Relaxed structures from a DFT study of SiH3SiH2SiH2 adsorbed on Co/Si-terminated CoSi(100) precovered with 1.9 (EtCp) per nm²

They can include metastable forms and reference structures, such as a clean host or a free molecule. Learned potentials proposed many of the starting structures, and made any amorphous part.

A slab (C21Co64H34Si67), relaxed in rev-vdW-DF2 with the first 64 atoms held:
186
Lattice="12.4992 0 0 0 12.4992 0 0 0 25" pbc="T T F"
Co 0 2.219 6
Co 6.25 2.219 6
Co 3.125 5.344 6
Co 9.374 5.344 6
Co 0 8.469 6
Co 6.25 8.469 6
Co 3.125 11.594 6
Co 9.374 11.594 6
Si 0.983 0 6.055
Si 7.232 0 6.055
Si 4.107 3.125 6.055
Si 10.357 3.125 6.055
Si 0.983 6.25 6.055
Si 7.232 6.25 6.055
Si 4.107 9.374 6.055
Si 10.357 9.374 6.055
Si 4.687 0.58 6.874
Si 10.937 0.58 6.874
Co 2.468 1.562 6.929
Co 8.718 1.562 6.929
Si 1.562 3.704 6.874
Si 7.812 3.704 6.874
Co 5.593 4.687 6.929
Co 11.842 4.687 6.929
Si 4.687 6.829 6.874
Si 10.937 6.829 6.874
Co 2.468 7.812 6.929
Co 8.718 7.812 6.929
Si 1.562 9.954 6.874
Si 7.812 9.954 6.874
Co 5.593 10.937 6.929
Co 11.842 10.937 6.929
Co 4.687 2.468 8.21
Co 10.937 2.468 8.21
Co 1.562 5.593 8.21
Co 7.812 5.593 8.21
Co 4.687 8.718 8.21
Co 10.937 8.718 8.21
Co 1.562 11.842 8.21
Co 7.812 11.842 8.21
Si 0.58 1.562 8.264
Si 6.829 1.562 8.264
Si 3.704 4.687 8.264
Si 9.954 4.687 8.264
Si 0.58 7.812 8.264
Si 6.829 7.812 8.264
Si 3.704 10.937 8.264
Si 9.954 10.937 8.264
Co 5.344 0 9.139
Co 11.594 0 9.139
Si 3.125 0.983 9.084
Si 9.374 0.983 9.084
Co 2.219 3.125 9.139
Co 8.469 3.125 9.139
Si 0 4.107 9.084
Si 6.25 4.107 9.084
Co 5.344 6.25 9.139
Co 11.594 6.25 9.139
Si 3.125 7.232 9.084
Si 9.374 7.232 9.084
Co 2.219 9.374 9.139
Co 8.469 9.374 9.139
Si 0 10.357 9.084
Si 6.25 10.357 9.084
Co 0.016 2.221 10.419
Co 6.259 2.228 10.425
Co 3.128 5.348 10.431
Co 9.386 5.354 10.416
Co 6.281 8.479 10.41
Co 12.498 8.459 10.415
Co 3.148 11.593 10.41
Co 9.387 11.604 10.427
Si 0.987 0 10.481
Si 7.235 0.013 10.489
Si 4.107 3.111 10.509
Si 10.348 3.119 10.49
Si 0.984 6.24 10.513
Si 7.247 6.258 10.481
Si 4.12 9.384 10.472
Si 10.345 9.366 10.5
Si 10.941 0.543 11.303
Si 4.694 0.554 11.348
Co 2.48 1.523 11.323
Si 1.578 3.703 11.292
Si 7.833 3.686 11.316
Co 5.585 4.69 11.336
Co 11.853 4.663 11.319
Si 4.724 6.823 11.28
Si 10.936 6.802 11.311
Co 2.474 7.804 11.35
Si 1.575 9.938 11.287
Si 7.844 9.945 11.323
Co 5.597 10.947 11.319
Co 11.85 10.899 11.301
Co 8.71 1.545 11.378
Co 8.73 7.796 11.377
Co 4.704 2.427 12.632
Co 10.942 2.424 12.573
Co 7.856 5.599 12.57
Co 4.745 8.712 12.564
Co 10.934 8.695 12.613
Co 1.621 11.811 12.563
Co 7.854 11.864 12.593
Co 1.673 5.623 12.719
Si 0.55 7.849 12.737
Si 0.615 1.508 12.83
Si 6.87 7.779 12.807
Si 3.723 10.897 12.823
Si 6.83 1.49 12.861
Si 3.779 4.62 12.878
Si 9.959 4.659 12.863
Si 9.961 10.906 12.888
Co 2.174 3.104 13.381
Si 0.041 3.942 13.386
Si 6.324 4.012 13.424
Co 11.686 6.125 13.448
Si 3.288 7.16 13.438
Si 0.058 10.295 13.434
Si 6.331 10.288 13.402
Co 11.646 12.394 13.393
Co 8.435 3.073 13.517
Co 5.415 6.141 13.545
Co 2.202 9.275 13.547
Co 8.424 9.325 13.538
Si 3.141 0.937 13.589
Si 9.511 0.877 13.607
Co 5.361 12.333 13.594
Si 9.516 7.103 13.664
Si 0.898 6.024 14.904
H 6 6.021 14.971
H 11.674 6.27 15.002
H 2.391 9.774 14.98
C 8.266 2.154 15.424
Si 2.126 7.982 15.404
C 8.002 8.374 15.36
C 4.305 11.991 15.388
C 3.164 0.465 15.541
Si 4.469 6.721 15.522
H 6.937 8.172 15.461
H 4.139 10.917 15.489
C 9.348 1.138 15.596
H 7.221 1.904 15.55
C 8.829 3.438 15.628
C 9.025 7.292 15.581
H 12.007 0.395 15.74
C 8.607 9.612 15.689
H 2.173 0.085 15.821
C 5.478 0.165 15.816
H 2.943 3.534 15.828
H 8.25 4.337 15.838
H 0.143 2.031 15.897
H 8.061 10.535 15.89
H 11.031 11.092 15.92
C 10.525 1.913 16.038
C 10.216 3.248 16.016
H 1.028 5.023 16.024
H 8.681 6.337 15.997
H 6.424 12.172 16.039
H 9.114 0.183 16.083
H 10.92 4.058 16.215
C 11.88 1.345 16.307
C 3.728 1.607 16.272
H 5.041 7.896 16.26
C 10.134 7.989 16.263
C 9.919 9.338 16.271
C 5.085 1.441 16.378
H 4.083 5.67 16.51
H 11.042 7.494 16.604
H 0.188 9.334 16.615
C 2.931 2.803 16.672
H 5.763 2.16 16.837
H 1.876 2.517 16.79
H 2.414 8.341 16.836
C 10.821 10.413 16.771
C 12.132 9.919 17.364
H 10.272 11.031 17.507
H 0.277 10.753 17.677
C 12.159 1.106 17.797
H 4.457 3.822 17.868
H 0.656 0.663 17.951
C 3.416 3.481 17.953
H 11.41 0.437 18.244
H 2.797 4.359 18.187
H 11.964 9.268 18.235
H 12.121 2.06 18.345
H 3.358 2.782 18.801

A slab (C21Co64H34Si67), relaxed in rev-vdW-DF2 with the first 64 atoms held:
186
Lattice="12.4992 0 0 0 12.4992 0 0 0 25" pbc="T T F"
Co 0 2.219 6
Co 6.25 2.219 6
Co 3.125 5.344 6
Co 9.374 5.344 6
Co 0 8.469 6
Co 6.25 8.469 6
Co 3.125 11.594 6
Co 9.374 11.594 6
Si 0.983 0 6.055
Si 7.232 0 6.055
Si 4.107 3.125 6.055
Si 10.357 3.125 6.055
Si 0.983 6.25 6.055
Si 7.232 6.25 6.055
Si 4.107 9.374 6.055
Si 10.357 9.374 6.055
Si 4.687 0.58 6.874
Si 10.937 0.58 6.874
Co 2.468 1.562 6.929
Co 8.718 1.562 6.929
Si 1.562 3.704 6.874
Si 7.812 3.704 6.874
Co 5.593 4.687 6.929
Co 11.842 4.687 6.929
Si 4.687 6.829 6.874
Si 10.937 6.829 6.874
Co 2.468 7.812 6.929
Co 8.718 7.812 6.929
Si 1.562 9.954 6.874
Si 7.812 9.954 6.874
Co 5.593 10.937 6.929
Co 11.842 10.937 6.929
Co 4.687 2.468 8.21
Co 10.937 2.468 8.21
Co 1.562 5.593 8.21
Co 7.812 5.593 8.21
Co 4.687 8.718 8.21
Co 10.937 8.718 8.21
Co 1.562 11.842 8.21
Co 7.812 11.842 8.21
Si 0.58 1.562 8.264
Si 6.829 1.562 8.264
Si 3.704 4.687 8.264
Si 9.954 4.687 8.264
Si 0.58 7.812 8.264
Si 6.829 7.812 8.264
Si 3.704 10.937 8.264
Si 9.954 10.937 8.264
Co 5.344 0 9.139
Co 11.594 0 9.139
Si 3.125 0.983 9.084
Si 9.374 0.983 9.084
Co 2.219 3.125 9.139
Co 8.469 3.125 9.139
Si 0 4.107 9.084
Si 6.25 4.107 9.084
Co 5.344 6.25 9.139
Co 11.594 6.25 9.139
Si 3.125 7.232 9.084
Si 9.374 7.232 9.084
Co 2.219 9.374 9.139
Co 8.469 9.374 9.139
Si 0 10.357 9.084
Si 6.25 10.357 9.084
Co 6.271 2.21 10.42
Co 12.495 2.222 10.43
Co 9.385 5.346 10.427
Co 3.14 5.35 10.41
Co 0.018 8.49 10.423
Co 6.275 8.473 10.412
Co 3.134 11.59 10.417
Co 9.383 11.6 10.418
Si 4.117 3.128 10.476
Si 10.352 3.135 10.505
Si 7.235 6.236 10.494
Si 0.985 6.265 10.471
Si 4.111 9.383 10.483
Si 10.361 9.392 10.499
Si 0.983 12.47 10.49
Si 7.232 12.487 10.503
Si 4.69 0.556 11.278
Si 10.928 0.587 11.285
Co 2.484 1.562 11.314
Si 1.584 3.699 11.286
Si 7.819 3.674 11.346
Co 5.599 4.649 11.309
Si 4.708 6.818 11.276
Si 10.955 6.826 11.298
Co 2.482 7.805 11.32
Co 8.732 7.798 11.329
Co 5.603 10.898 11.325
Co 8.735 1.566 11.351
Co 11.819 4.69 11.352
Si 1.574 9.913 11.363
Si 7.831 9.915 11.353
Co 11.824 10.935 11.37
Co 4.715 2.466 12.573
Co 1.595 5.587 12.551
Co 7.821 5.554 12.601
Co 4.757 8.734 12.569
Co 11.003 8.712 12.598
Co 1.572 11.783 12.605
Co 7.817 11.787 12.608
Si 0.657 1.468 12.708
Co 11.001 2.468 12.728
Si 6.833 1.544 12.837
Si 0.609 7.808 12.837
Si 6.858 7.8 12.818
Si 3.718 4.64 12.85
Si 9.942 4.646 12.889
Si 3.711 10.87 12.873
Si 9.969 10.865 12.925
Si 9.357 0.84 13.43
Si 3.206 0.871 13.445
Si 0.078 4.084 13.426
Co 5.33 6.211 13.358
Si 3.251 7.107 13.4
Si 9.459 7.105 13.418
Co 5.308 12.46 13.358
Co 2.233 2.984 13.533
Co 11.572 12.487 13.45
Co 8.475 2.986 13.594
Si 6.251 4.05 13.556
Co 11.605 6.194 13.555
Co 2.321 9.155 13.565
Co 8.556 9.175 13.58
Si 6.284 10.334 13.611
Si 0.03 10.365 13.675
Si 11.504 1.695 14.908
H 2.73 3.364 14.925
H 11.565 6.784 14.983
H 11.752 12.49 15.002
H 5.408 6.49 15.338
Si 0.974 2.898 15.399
C 1.349 8.876 15.391
C 7.524 8.866 15.359
C 7.491 2.801 15.469
C 6.232 3.612 15.528
Si 12.237 5.243 15.531
H 1.083 7.83 15.536
H 7.293 7.806 15.452
C 6.463 9.915 15.555
C 0.335 9.974 15.597
H 7.485 1.728 15.66
C 2.629 9.417 15.672
C 8.766 9.441 15.736
H 5.281 3.127 15.774
C 8.546 3.684 15.811
H 4.291 11.764 15.801
H 3.515 8.816 15.881
H 5.494 9.588 15.949
H 9.562 3.381 16.042
H 9.667 8.867 15.961
H 10.531 1.741 16.051
C 6.609 4.894 16.122
H 11.889 9.706 16.09
C 7.985 4.95 16.202
H 0.954 5.794 16.213
C 2.46 10.77 16.199
C 1.128 11.076 16.191
H 3.768 4.868 16.292
C 5.634 5.999 16.342
C 7.163 11.005 16.261
H 10.273 11.925 16.32
C 8.503 10.74 16.352
H 2.743 1.084 16.537
H 8.569 5.821 16.507
H 0.704 12.032 16.495
H 11.221 4.903 16.58
H 6.669 11.915 16.606
C 3.611 11.598 16.668
H 1.385 3.067 16.84
C 4.295 5.58 16.945
H 6.101 6.799 16.939
H 3.637 6.452 17.082
C 9.563 11.521 17.062
C 3.247 0.445 17.277
H 8.509 0.909 17.391
H 4.207 11.004 17.385
H 4.147 0.982 17.616
H 10.159 10.809 17.663
H 4.439 5.101 17.926
C 9.047 0.14 17.963
H 2.571 0.333 18.138
H 9.88 0.639 18.479
H 8.359 12.244 18.726

A slab (C21Co64H34Si67), relaxed in rev-vdW-DF2 with the first 64 atoms held:
186
Lattice="12.4992 0 0 0 12.4992 0 0 0 25" pbc="T T F"
Co 0 2.219 6
Co 6.25 2.219 6
Co 3.125 5.344 6
Co 9.374 5.344 6
Co 0 8.469 6
Co 6.25 8.469 6
Co 3.125 11.594 6
Co 9.374 11.594 6
Si 0.983 0 6.055
Si 7.232 0 6.055
Si 4.107 3.125 6.055
Si 10.357 3.125 6.055
Si 0.983 6.25 6.055
Si 7.232 6.25 6.055
Si 4.107 9.374 6.055
Si 10.357 9.374 6.055
Si 4.687 0.58 6.874
Si 10.937 0.58 6.874
Co 2.468 1.562 6.929
Co 8.718 1.562 6.929
Si 1.562 3.704 6.874
Si 7.812 3.704 6.874
Co 5.593 4.687 6.929
Co 11.842 4.687 6.929
Si 4.687 6.829 6.874
Si 10.937 6.829 6.874
Co 2.468 7.812 6.929
Co 8.718 7.812 6.929
Si 1.562 9.954 6.874
Si 7.812 9.954 6.874
Co 5.593 10.937 6.929
Co 11.842 10.937 6.929
Co 4.687 2.468 8.21
Co 10.937 2.468 8.21
Co 1.562 5.593 8.21
Co 7.812 5.593 8.21
Co 4.687 8.718 8.21
Co 10.937 8.718 8.21
Co 1.562 11.842 8.21
Co 7.812 11.842 8.21
Si 0.58 1.562 8.264
Si 6.829 1.562 8.264
Si 3.704 4.687 8.264
Si 9.954 4.687 8.264
Si 0.58 7.812 8.264
Si 6.829 7.812 8.264
Si 3.704 10.937 8.264
Si 9.954 10.937 8.264
Co 5.344 0 9.139
Co 11.594 0 9.139
Si 3.125 0.983 9.084
Si 9.374 0.983 9.084
Co 2.219 3.125 9.139
Co 8.469 3.125 9.139
Si 0 4.107 9.084
Si 6.25 4.107 9.084
Co 5.344 6.25 9.139
Co 11.594 6.25 9.139
Si 3.125 7.232 9.084
Si 9.374 7.232 9.084
Co 2.219 9.374 9.139
Co 8.469 9.374 9.139
Si 0 10.357 9.084
Si 6.25 10.357 9.084
Co 0.015 2.222 10.423
Co 6.262 2.23 10.424
Co 3.128 5.347 10.433
Co 9.383 5.351 10.415
Co 6.278 8.475 10.407
Co 12.496 8.461 10.416
Co 3.151 11.597 10.409
Co 9.392 11.604 10.424
Si 0.987 0.003 10.48
Si 7.235 0.012 10.48
Si 4.108 3.116 10.506
Si 10.349 3.117 10.499
Si 0.982 6.239 10.514
Si 7.246 6.254 10.481
Si 4.119 9.383 10.471
Si 10.346 9.367 10.501
Si 10.947 0.545 11.307
Si 4.702 0.556 11.344
Co 2.477 1.528 11.325
Si 1.573 3.706 11.298
Si 7.835 3.686 11.318
Co 5.587 4.694 11.343
Co 11.849 4.666 11.327
Si 4.722 6.823 11.282
Si 10.928 6.8 11.315
Co 2.475 7.806 11.348
Si 1.574 9.94 11.283
Si 7.846 9.935 11.311
Co 5.594 10.944 11.318
Co 11.849 10.905 11.31
Co 8.71 1.54 11.371
Co 8.731 7.787 11.362
Co 4.709 2.435 12.621
Co 10.938 2.412 12.591
Co 7.858 5.604 12.575
Co 4.748 8.712 12.565
Co 10.93 8.69 12.615
Co 1.621 11.809 12.556
Co 7.846 11.845 12.568
Co 1.673 5.629 12.723
Si 0.55 7.854 12.728
Si 0.607 1.505 12.844
Si 6.872 7.776 12.803
Si 3.725 10.899 12.822
Si 6.833 1.497 12.857
Si 3.778 4.622 12.877
Si 9.967 4.668 12.875
Si 9.967 10.902 12.891
Co 2.165 3.105 13.386
Si 0.029 3.953 13.402
Si 6.34 4.021 13.432
Si 3.285 7.162 13.437
Si 0.057 10.293 13.442
Si 6.344 10.278 13.398
Co 11.645 12.386 13.42
Co 8.466 3.074 13.503
Co 11.673 6.146 13.461
Co 2.202 9.282 13.544
Co 8.463 9.295 13.51
Si 9.458 0.842 13.576
Si 3.151 0.936 13.552
Co 5.408 6.152 13.562
Co 5.376 12.328 13.589
Si 9.491 7.099 13.7
Si 0.905 6.049 14.895
H 5.993 6.07 14.991
H 11.697 6.418 14.985
H 2.416 9.801 14.963
H 11.928 0.218 15.331
C 7.992 8.46 15.335
C 8.245 2.254 15.415
Si 2.125 8.007 15.408
C 4.315 12.034 15.403
C 3.184 0.52 15.5
C 9.071 1.019 15.545
Si 4.479 6.796 15.544
H 6.911 8.41 15.472
H 4.144 10.962 15.515
H 7.178 2.249 15.59
C 8.844 7.249 15.62
C 9.1 3.354 15.667
C 8.776 9.594 15.682
H 2.188 0.164 15.786
C 5.487 0.208 15.828
H 8.369 10.594 15.826
H 8.619 0.097 15.926
H 2.041 2.943 15.865
H 8.764 4.371 15.854
H 8.33 6.33 15.928
H 3.576 3.815 15.956
H 1.003 5.059 16.028
C 10.354 1.461 16.091
C 10.391 2.837 16.083
H 6.426 12.212 16.07
C 3.755 1.704 16.154
H 5.051 8.015 16.207
C 11.446 0.489 16.338
C 5.102 1.514 16.316
H 11.251 3.458 16.339
C 3.013 2.978 16.402
C 9.961 9.124 16.384
C 9.941 7.755 16.473
H 4.161 5.794 16.614
H 5.771 2.258 16.748
H 11.022 12.033 16.689
H 11.171 6.023 16.804
H 2.35 8.412 16.841
H 10.704 9.778 16.841
H 0.525 1.875 16.883
C 0.037 0.976 17.279
H 0.807 0.208 17.44
C 10.751 6.873 17.368
H 0.056 8.089 17.482
C 2.782 3.283 17.888
H 2.2 4.209 18.009
H 10.04 6.4 18.076
C 11.845 7.586 18.154
H 12.102 1.232 18.258
H 2.245 2.465 18.389
H 3.745 3.417 18.403
H 12.414 6.877 18.772
H 11.42 8.351 18.821

A slab (C21Co64H34Si67), relaxed in rev-vdW-DF2 with the first 64 atoms held:
186
Lattice="12.4992 0 0 0 12.4992 0 0 0 25" pbc="T T F"
Co 0 2.219 6
Co 6.25 2.219 6
Co 3.125 5.344 6
Co 9.374 5.344 6
Co 0 8.469 6
Co 6.25 8.469 6
Co 3.125 11.594 6
Co 9.374 11.594 6
Si 0.983 0 6.055
Si 7.232 0 6.055
Si 4.107 3.125 6.055
Si 10.357 3.125 6.055
Si 0.983 6.25 6.055
Si 7.232 6.25 6.055
Si 4.107 9.374 6.055
Si 10.357 9.374 6.055
Si 4.687 0.58 6.874
Si 10.937 0.58 6.874
Co 2.468 1.562 6.929
Co 8.718 1.562 6.929
Si 1.562 3.704 6.874
Si 7.812 3.704 6.874
Co 5.593 4.687 6.929
Co 11.842 4.687 6.929
Si 4.687 6.829 6.874
Si 10.937 6.829 6.874
Co 2.468 7.812 6.929
Co 8.718 7.812 6.929
Si 1.562 9.954 6.874
Si 7.812 9.954 6.874
Co 5.593 10.937 6.929
Co 11.842 10.937 6.929
Co 4.687 2.468 8.21
Co 10.937 2.468 8.21
Co 1.562 5.593 8.21
Co 7.812 5.593 8.21
Co 4.687 8.718 8.21
Co 10.937 8.718 8.21
Co 1.562 11.842 8.21
Co 7.812 11.842 8.21
Si 0.58 1.562 8.264
Si 6.829 1.562 8.264
Si 3.704 4.687 8.264
Si 9.954 4.687 8.264
Si 0.58 7.812 8.264
Si 6.829 7.812 8.264
Si 3.704 10.937 8.264
Si 9.954 10.937 8.264
Co 5.344 0 9.139
Co 11.594 0 9.139
Si 3.125 0.983 9.084
Si 9.374 0.983 9.084
Co 2.219 3.125 9.139
Co 8.469 3.125 9.139
Si 0 4.107 9.084
Si 6.25 4.107 9.084
Co 5.344 6.25 9.139
Co 11.594 6.25 9.139
Si 3.125 7.232 9.084
Si 9.374 7.232 9.084
Co 2.219 9.374 9.139
Co 8.469 9.374 9.139
Si 0 10.357 9.084
Si 6.25 10.357 9.084
Co 0.016 2.221 10.419
Co 6.259 2.227 10.425
Co 3.128 5.348 10.431
Co 9.386 5.354 10.416
Co 6.281 8.478 10.41
Co 12.497 8.459 10.415
Co 3.149 11.593 10.41
Co 9.387 11.604 10.427
Si 0.987 -0.001 10.48
Si 7.235 0.013 10.489
Si 4.107 3.111 10.508
Si 10.349 3.118 10.489
Si 0.984 6.24 10.513
Si 7.247 6.258 10.481
Si 4.12 9.383 10.472
Si 10.345 9.366 10.5
Si 10.941 0.543 11.303
Si 4.695 0.554 11.347
Co 2.48 1.523 11.322
Si 1.578 3.703 11.292
Si 7.833 3.684 11.316
Co 5.585 4.689 11.337
Co 11.852 4.663 11.319
Si 4.724 6.822 11.28
Si 10.936 6.801 11.311
Si 1.575 9.938 11.287
Si 7.844 9.944 11.323
Co 5.597 10.947 11.319
Co 11.85 10.9 11.302
Co 8.71 1.544 11.377
Co 2.474 7.804 11.35
Co 8.73 7.795 11.376
Co 4.704 2.427 12.632
Co 10.941 2.423 12.572
Co 7.855 5.597 12.569
Co 4.745 8.712 12.564
Co 10.933 8.694 12.613
Co 1.621 11.811 12.562
Co 7.854 11.863 12.592
Co 1.673 5.623 12.719
Si 0.55 7.848 12.737
Si 0.615 1.508 12.827
Si 6.87 7.778 12.807
Si 3.723 10.897 12.823
Si 6.831 1.49 12.861
Si 3.779 4.62 12.877
Si 9.959 4.658 12.863
Si 9.962 10.905 12.89
Co 2.174 3.103 13.381
Si 0.041 3.942 13.386
Si 6.325 4.011 13.425
Co 11.685 6.125 13.449
Si 3.288 7.159 13.439
Si 0.058 10.295 13.435
Si 6.331 10.288 13.402
Co 11.647 12.394 13.393
Co 8.436 3.071 13.518
Co 5.415 6.141 13.545
Co 2.202 9.276 13.548
Co 8.425 9.323 13.538
Si 3.14 0.936 13.587
Si 9.51 0.874 13.604
Co 5.361 12.333 13.593
Si 9.514 7.101 13.662
Si 0.898 6.024 14.904
H 6 6.02 14.97
H 11.674 6.273 15.002
H 2.39 9.775 14.981
C 8.272 2.15 15.427
Si 2.126 7.982 15.404
C 7.996 8.373 15.356
C 4.306 11.993 15.388
C 3.163 0.463 15.539
Si 4.469 6.72 15.522
H 6.93 8.18 15.457
H 4.143 10.918 15.492
C 9.349 1.128 15.592
H 7.226 1.905 15.557
C 8.843 3.43 15.63
C 9.01 7.282 15.578
H 11.999 0.368 15.705
C 8.611 9.605 15.691
H 2.173 0.081 15.818
C 5.477 0.171 15.815
H 2.943 3.536 15.816
H 8.27 4.332 15.843
H 0.15 1.999 15.867
H 8.071 10.532 15.892
H 11.06 11.055 15.942
C 10.533 1.895 16.029
C 10.231 3.232 16.011
H 1.026 5.024 16.025
H 8.655 6.327 15.985
H 6.425 12.181 16.038
H 9.113 0.171 16.076
H 10.941 4.037 16.207
C 11.886 1.317 16.281
C 3.723 1.609 16.267
H 5.041 7.894 16.261
C 10.119 7.967 16.27
C 9.917 9.318 16.28
C 5.081 1.448 16.373
H 4.082 5.669 16.509
H 11.019 7.462 16.617
C 2.923 2.805 16.66
H 0.177 9.27 16.673
H 5.758 2.171 16.828
H 1.867 2.519 16.769
H 2.418 8.34 16.835
C 10.826 10.381 16.791
C 12.118 9.869 17.409
H 10.273 11.01 17.515
H 0.271 10.692 17.73
C 12.181 1.064 17.765
H 0.675 0.609 17.904
C 3.397 3.482 17.946
H 4.44 3.821 17.871
H 11.431 0.4 18.217
H 2.777 4.362 18.174
H 12.161 2.015 18.32
H 11.923 9.224 18.279
H 3.33 2.783 18.793
